Calculated properties

monoclinic SrCa3O12 [#5] | r2SCAN | harmonic mean of the directional hole effective masses: 2.147 m_e | median optical excitation energy: 10.64 eV